Ce6AmO12 [R-3] | r2SCAN+U | Am–O nearest-neighbor distance 2.29 angstrom | Ce–O nearest-neighbor distance 2.30 angstrom